Simulation summary

According to HSE06 on r2SCAN+rVV10 geometries, a free-standing (111) film of 2 cation layers cut from polar orthorhombic (Pca21) ZrO2 (polar axis c, bare) (remark: not checked against measurements; the k-mesh can miss a band edge) has an electron affinity (EA) based on the bulk conduction band edge, on the face with positive polarisation charge of 2.29 eV and a bulk-referenced electron affinity (negative polarization face) of 2.68 eV.
According to RPBE//r2SCAN+rVV10, the etch step (*O)3Si(OH) + HI(g) → (*O)3SiI + H2O(g) (HI replacing OH) on α-cristobalite SiO2(101) with 4.9 ≡Si-OH per nm² (one OH per surface Si bearing it) (1.63 nm² cell) (remark: not checked against measurements) has an adsorption energy before reaction (negative if bound) of 0.00 eV, a reaction energy ΔE = E(separated products) − E(separated reactants) of 0.40 eV, a best-site net reaction energy including product desorption, relative to the separated reactants of 0.37 eV, an energy of reaction from the isolated reactants to the adsorbed products, without desorption of 0.13 eV and a ΔE_des of the gaseous product of 0.26 eV.
At the r2SCAN+rVV10 level, H2O adsorbed on a full inhibitor layer of ethanethiol (bound by EtSH → C2H5S* + ½ H2; 6.3 per nm²) on bare Ru(0001) (1.57 nm² cell) (remark: this method missed its lab check on layers' densities and losses) shows a molecular adsorption energy (negative if bound) of -0.22 eV.
At the r2SCAN+rVV10 level, the added Zr atom (originally bonded to 6 F) carrying 1 PMe3 on β-ZrF4(100) + 1 ZrF4 unit (1.54 nm² cell) (remark: a state may be metastable) shows a QTAIM charge of the Zr atom of 2.75 e, a total ligand charge from Bader analysis of 0.27 e, an outward shift of the Zr atom of 0.14 angstrom, a shortest bond distance from the Zr atom to the surface of 2.10 angstrom and a remaining surface coordination of the Zr atom, ligands excluded of 4.
According to PBEsol ΔSCF on r2SCAN+rVV10 geometries, a C atom (in C7H7O; bonded to H and 2 C; one of 5 alike) of reacted benzaldehyde (turned into C7H7O (with H from the slab, on Si)) on Si(100)-(2×1), with one H on each dimer atom (coverage 0.85 per nm²) (remark: not checked against measurements; other products may be lower) has a core-level C 1s binding-energy shift (relative to C bonded to H and 2 C in gaseous benzaldehyde, 1.39 and 1.39 Å from its heavy neighbours) of -1.72 eV.
At the PBEsol on r2SCAN+rVV10 geometries level, the rutile phase of SnO2 (stress-free, space group P42/mnm, the ideal rutile cell's axes a ≤ b) (remark: this method missed its lab check) shows a high-frequency dielectric constant along a of 4.49, an ε∞ (E ∥ b) of 4.49 and a c-axis electronic dielectric constant of 4.83.
According to LAK on r2SCAN geometries, an O atom (neighbours Ga at 1.83 Å (which has 4 O), Ga at 1.91 Å (3 O), Zn at 1.95 Å (4 O); 2.62 Å from the defect) at interstitial H (charge -1; as H on metal; nearest metals Ga at 1.6 Å, Zn at 2.4 Å, Ga at 3.0 Å, Ga at 3.2 Å and Zn at 3.3 Å) in amorphous Ga-Zn oxide (Ga:Zn = 1:1) (remark: such values missed their lab check; a learned potential made the glass; usually not the lowest form at this charge) has a ¹⁷O quadrupole coupling C_Q (eQV_zz/h) of -4.28 MHz and an EFG asymmetry parameter η of 0.85.
According to scalar-relativistic ωB97M-V, an isolated system of one neutral beryllium atom and one neutral ruthenium atom (lowest electronic state found, head-on collision, by centre-of-mass energy) (remark: not checked against measurements) has a distance of closest approach r0 at E = 1000 eV of 0.3546 angstrom and a distance of closest approach r0 at E = 3000 eV of 0.2157 angstrom.